First-principles data

formula  space group  system  functional  remark  result
PdGeTe  P213, #198  neutral Ge on the Te site (GeTe), 24-atom supercell, elemental reference states  r2SCAN+rVV10  doubtful: it includes the strain energy of another functional's geometry  ΔEf 1.03 eV
YLu2AlLa12O4  Pmm2, #25  -  hybrid DFT (HSE06)  doubtful: it includes the strain energy of another functional's geometry  mixing energy relative to YLuLa6O2 and LuAlLa6O2 in the Pmma structure 10.77 meV per atom
TiIn  Pmma  -  DFT (LDA)  -  D(E) averaged from about 0.2 eV below to about 0.2 eV above EF 1.162 states/eV per atom
AuAg  Imma, #74  -  DFT (r2SCAN)  -  a-axis lattice constant 4.105 Å; unit-cell parameter b 4.151 Å; lattice parameter c 40.88 Å; D_calc 14.53 g/cm³; avg. NN distance rNN 2.896 Å; shortest interatomic distance 2.894 Å
CsBiSTe  R3m, #160  -  DFT (LDA)  doubtful  directional harmonic mean hole mass ⟨1/mh*⟩⁻¹ 0.641 m₀
TaVGe  P-62m  Sn substituting for V, 1 in 9  DFT (r2SCAN)  -  D(E) averaged from about 0.4 eV below to about 0.4 eV above EF 0.502 states/eV per atom; spin polarization P close to the Fermi level -11.24 %; total spin magnetic moment of the cell 8.153 Bohr magnetons; maximum local spin moment 1.397 Bohr magnetons
PdAu2Zn5  C2/m, #12  -  N12  -  D(E) averaged from about 0.4 eV below to about 0.4 eV above EF 0.233 states/eV per atom
In3PSb2  Cm  (010) surface, 6.7 Å film  DFT (r2SCAN)  -  VBM depth below vacuum 4.85 eV